With DFT (PBE), we obtain for a (11-20)-oriented Ag2Cu3Cl4Br surface (R3m) (7.9 Å slab) an electron affinity of 4.15 eV.